{"formula": "PuMnRuSi2", "sg": "I-4m2", "xc": "r²SCAN", "Fermi-level density of states g(EF) in the presence of SOC [per eV per atom]": 1.06}
{"formula": "Cs₅Au₃F", "sg": "No. 140", "xc": "r²SCAN", "Fermi-level density of states g(EF) in the presence of SOC [per eV per atom]": 0.57}
{"formula": "CsCl-type HfRh", "xc": "r²SCAN", "Fermi-level density of states g(EF) in the presence of SOC [per eV per atom]": 0.88, "cohesive energy with SOC [eV atom⁻¹]": 6.52}
{"formula": "NP-LaPdSn", "xc": "r²SCAN", "Fermi-level density of states g(EF) in the presence of SOC [per eV per atom]": 0.79}